Simulation summary

Zr3SiO8 (space group P2/m), at the lattice parameters of Sn3SiO8
functional: DFT (PBEsol)
theoretical direct band gap: 2.723 eV